Simulation summary

Task: estimate the DFT (PBE) result for a (11-20)-oriented surface of AuCu3OS in R3m (film thickness 6.6 Å).
Answer: CBM depth below vacuum 4.19 eV

Q: What does HSE06@PBE give for a slab cut parallel to the (001) plane of ZrO2 (film thickness ~8 Å)?
A: The CBM depth below vacuum is 1.42 eV.

Q: What does DFT-LDA give for a (0001)-oriented surface of corundum-type Ga2O3 (film thickness 4.5 Å)?
A: The CBM depth below vacuum is 4.10 eV.
Measurements on Ga2O3 (β) find an electron affinity of 4 eV (bulk).

Task: estimate the AM05 result for a (010)-oriented surface of ZrTiO4 in P2_1/m (film thickness 7.7 Å).
Answer: CBM depth below vacuum 3.49 eV

Q: What does PW91 give for a (010)-oriented surface of SnSi2Ge3 in Imm2 (18.2 Å thick hydrogen-passivated film)?
A: The CBM depth below vacuum is 3.67 eV.

Q: What does revPBE+D3(BJ) give for a (11-20)-oriented surface of MgCd2ZnS4 in P3m1 (film thickness 4.0 Å)?
A: The CBM depth below vacuum is 3.37 eV.

Task: estimate the MS2 result for an isolated sheet of CdI2-type HfS2 (1-layer).
Answer: CBM depth below vacuum 5.16 eV

Q: What does PBE0@PBE give for an isolated sheet of HfZrS4 in C2/m (number of layers: 2)?
A: The CBM depth below vacuum is 4.59 eV.

Q: What does DFT (PBEsol) give for a (10-10) film of ZnS (about 10 Å thick, with O for the outermost S)?
A: The CBM depth below vacuum is 4.00 eV.

Task: estimate the DFT (PBEsol) result for a (10-10)-oriented surface of NaLaTe2 in R-3m (film thickness 5.3 Å).
Answer: CBM depth below vacuum 3.99 eV

Q: What does HSE06@PBE give for a (11-20)-oriented surface of InGaN2 in P3m1 (film thickness 10.1 Å)?
A: The CBM depth below vacuum is 4.43 eV.

Task: estimate the r2SCAN meta-GGA result for an isolated sheet of Sb2Te3 in R-3m (number of layers: 2).
Answer: CBM depth below vacuum 4.19 eV

Task: estimate the r2SCAN meta-GGA result for the (010) surface of MgCd3S4 in P21/m (9.5 Å film).
Answer: CBM depth below vacuum 4.69 eV

Q: What does RPBE+D3 give for the (0001) surface of alpha-quartz SiO2 in P3221 (7.4 Å film)?
A: The CBM depth below vacuum is 4.66 eV.
Measurements on SiO2 (amorphous) find an electron affinity of 0.9 eV (298 K).

Q: What does PBEsol+D3 give for a (10-10)-oriented surface of hexagonal-diamond Ge in P6_3/mmc (13.8 Å thick hydrogen-passivated film)?
A: The CBM depth below vacuum is 3.73 eV.

Q: What does PBE+D3 give for a (11-20)-oriented surface of SnGe3 in R3m (8.3 Å thick hydrogen-passivated film)?
A: The CBM depth below vacuum is 3.74 eV.